Computed values

[PET-OMat-S (machine-learned potential)] Ag2GeS2Te (space group Imm2): softest optical mode frequency at q = 0 (negative if unstable) = 39.20 1/cm, directionally averaged lattice thermal conductivity κL at 300 K = 0.614 W/m·K, average κL at 300 K (isotopically pure) = 0.616 W/m·K
[DFT-r2SCAN] ilmenite-type zinc metatitanate (space group R-3), +2.4% biaxial strain in the (0001) plane: static dielectric constant ε0 = 29.3 [measured: unstrained ZnTiO3 (R-3): static permittivity 19 (ceramic, at 10 GHz)]
[DFT (LDA)] Zn2PdNiAs2 (space group P-4m2) (remark: doubtful: the cell and its end members may not have kept one structure): alloy formation enthalpy from the F-43m parent compounds NiZnAs and PdZnAs = -4.416 meV per atom
[DFT (LDA)] CsHI2 (space group C2/c): electron effective mass = 0.35 mₑ
[DFT-PBEsol] LaAuGa2 (space group R-3m), +3% biaxial strain in the (0001) plane, other dimensions held: computed energy band gap = 0.00 eV
[PET-OMat-S (machine-learned potential)] Mo4HfSc (space group F-43m), at 10 GPa: V/N = 17.2 A^3/atom
[vdW-DF3-opt1] BSi2P (space group I-42d), at 4 GPa: V/N = 14.8 A^3/atom
[DFT-HSE06] BiCd2Ag3O6 (space group C2/m), -2% biaxial strain in the (010) plane: strain-induced change in total energy = 8.758 meV per atom, avg. in-plane stress (+ = tension) = -4.505 GPa
[DFT-PBEsol] B7N5Sb2 (space group I-4m2): V/N = 9.2 A^3/atom
[DFT-r2SCAN] AgCuFr2SO3 (space group Cm): V/N = 28.0 A^3/atom
[DFT-r2SCAN] BiLaNa2Se4 (space group P2/m): computed energy band gap = 1.89 eV
[optB86b-vdW+U] Mn2CaO8 (space group P-3m1): V/N = 14.4 A^3/atom